Calculated properties

the reaction cyclo[C(CHCH2)CHCHCHCH]* + O* → cyclo[C(CHCH)CHCHCHCH]* + OH* on Ru(0001); harmonic transition-state theory on optB88-vdW//rev-vdW-DF2 (remark: the same calculation in rev-vdW-DF2 missed its lab check on barriers); log10 of the forward rate coefficient in s⁻¹ per surface site at 200 °C, for unit coverages of the reactants: -3.3; log10 of the forward rate coefficient in s⁻¹ per surface site at 300 °C, for unit coverages of the reactants: -0.4; log10 of the forward rate coefficient in s⁻¹ per surface site at 400 °C, for unit coverages of the reactants: 1.6; log10 k<sub>b</sub> (s⁻¹ per site, unit coverages) at 300 °C: 4.1
the reaction CHCCHCHCC* → CCCHCHCC* + H* on Mo(111); harmonic transition-state theory on rev-vdW-DF2 (remark: this method missed its lab check on barriers); lg(k<sub>fwd</sub>/s⁻¹) at 200 °C: 8.5; lg(k<sub>fwd</sub>/s⁻¹) at 300 °C: 9.3; lg(k<sub>fwd</sub>/s⁻¹) at 400 °C: 10.0; log10 k<sub>b</sub> (s⁻¹ per site, unit coverages) at 300 °C: 6.3